## Hg$_{2}$TeS [P$\bar{4}$m2, No. 115]
PBEsol+D3 results
alloy formation enthalpy from the F$\bar{4}$3m parent compounds HgTe and HgS: 29.81 meV per atom